Task: estimate the a model fitted to full electron-phonon transport (PBEsol, on bands fitted to HSE06's, with spin-orbit coupling) result for trigonal zirconium disulphide [P-3m1, no. 164].
Answer: peak p-type power factor (PF) 7 μW/(cm K²)

Task: estimate the a model fitted to full electron-phonon transport (PBEsol, on bands fitted to HSE06's) result for trigonal TmAgGeTe3 [P3m1, no. 156] (carriers: holes).
Answer: peak p-type power factor (PF) 18 μW/(cm K²)

Q: What does a model fitted to full electron-phonon transport (PBEsol, on bands fitted to HSE06's) give for trigonal TmAgTe2 [P3m1, no. 156] (carriers: holes)?
A: The peak p-type power factor (PF) is 10 μW/(cm K²).

Q: What does a model fitted to full electron-phonon transport (PBEsol, on bands fitted to HSE06's, with spin-orbit coupling) give for half-Heusler LiInSi (carriers: holes)?
A: The peak p-type power factor (PF) is 46 μW/(cm K²).